| crystal | case | theory | E⊥ of the departing fragment at 13.28 fs [eV] | E⊥ of the departing fragment at 24.08 fs [eV] | E⊥ of the departing fragment at 37.79 fs [eV] | E⊥ of the departing fragment at 52.39 fs [eV] | E⊥ of the departing fragment at 68.07 fs [eV] | E⊥ of the departing fragment at 88.67 fs [eV] |
|---|---|---|---|---|---|---|---|---|
| reconstructed, initially unterminated m-HfO2(001) with S substituting for O (0.9 per nm²) | recoil ejection of HfS from the surface, collective outward surface-normal recoil of 21.61 eV on HfS with its co-shared ligands, 5 Hf-O and 2 S-Hf substrate bonds, Hf 0.88 Å below the highest atom, 1.06 nm² cell, 0 K, one trajectory, ejecta = kicked atoms and ligands that came along, less those that separated | r2SCAN molecular dynamics | 19.38 | 16.80 | 13.94 | 11.42 | 8.81 | 4.85 |